Computed values

According to DFT-PBEsol, ScBrI2 (P2_1/m) has an energy of formation of -1.55 eV/atom.
According to WC, Pb2Ga2O5 (Ima2) (remark: doubtful: it includes the strain energy of another functional's geometry) has an energy of formation of -1.42 eV/atom.
At the DFT-r2SCAN level, MoIr2CuAl4 (P4mm) shows an energy of formation of -0.59 eV/atom.
According to DFT-PBEsol, CoNiB2 (Amm2) has an energy of formation of -0.37 eV/atom.
According to PBEsol+D3(BJ), AgSn (Pmma) (remark: doubtful: it includes the strain energy of another functional's geometry) has an energy of formation of 0.03 eV/atom.
According to optB88-vdW, In2Ga5Sb7 (R3m) (remark: doubtful: it includes the strain energy of another functional's geometry) has an energy of formation of -0.11 eV/atom.
According to DFT (LDA), ordered Mg0.25Cd0.25Hg0.25Zn0.25O (Cm) (remark: doubtful: it includes the strain energy of another functional's geometry) has an energy of formation of -1.56 eV/atom.
According to DFT-r2SCAN, Sr2Bi2S7 (Imma) has an energy of formation of -0.87 eV/atom.
At the r2SCAN+rVV10 level, Ag3In (I4/mmm) shows an energy of formation of -0.06 eV/atom.
According to TM, KF2H (P6_3/mmc) has an energy of formation of -2.24 eV/atom. Experimentally, KF2H (I4/mcm) has a formation enthalpy of -927.7 kJ/mol (298.15 K).
According to r2SCAN+D3(BJ), ordered SnS1.5Se0.5 (P-3m1) has an energy of formation of -0.56 eV/atom.
According to DFT-HSE06, CGe5 (P3m1) (remark: doubtful: it includes the strain energy of another functional's geometry) has an energy of formation of 0.46 eV/atom.